r2SCAN run on LiNbO3-type MgTiO3 in R3c (remark: signs depend on the cell's orientation) finished: electronic term of the EO tensor element r33 = 4.67 pm/V, electronic term of the EO tensor element r51 = 0.78 pm/V, electronic term of the EO tensor element r13 = 0.70 pm/V, electronic term of the EO tensor element r22 = -0.47 pm/V
r2SCAN run on Y₂AgCuO₄ in P6̄m2 (remark: signs depend on the cell's orientation) finished: electronic term of the EO tensor element r22 = -0.32 pm/V
r²SCAN and r²SCAN+rVV10 run on MgAl₂Se₄ in I4̄ (remark: signs depend on the cell's orientation) finished: electronic term of the EO tensor element r41 = -1.48 pm/V, electronic term of the EO tensor element r63 = -1.52 pm/V, electronic term of the EO tensor element r13 = 0.35 pm/V, electronic term of the EO tensor element r51 = 0.34 pm/V
r2SCAN run on Ca5Zr3F22 in P21212 (remark: signs depend on the cell's orientation) finished: electronic term of the EO tensor element r52 = -0.01 pm/V, electronic term of the EO tensor element r63 = -0.01 pm/V, electronic term of the EO tensor element r41 = -0.01 pm/V